DFT results

Crystal	Symmetry	Functional	Remark	Result
YCrRh$_6$	#123	PBEsol	-	electronic density of states near the Fermi level (within about 0.2 eV) 0.865 states/eV per atom; arithmetic mean of the Voigt and Reuss shear moduli 117.3 GPa; isotropic Young's modulus in the Voigt–Reuss–Hill (VRH) scheme 299.3 GPa; C$_{11}$ 349.4 GPa; C$_{12}$ 174.2 GPa; C$_{13}$ 158.4 GPa
Ti$_2$Pd$_7$	#12	PBEsol	-	mean radius of the first coordination shell around the palladium site 2.743 Å
YLuH$_2$O$_2$S$_2$	#6	HSE06+BSE	doubtful	binding energy of the first direct exciton 0.535 eV; BSE refractive index at 589 nm 2.325
Li$_3$VSSe$_3$	#160	PBEsol	doubtful	hole effective mass m$_h$* harmonically averaged over directions 1.478 m_e; ν$_{VRH}$ 0.312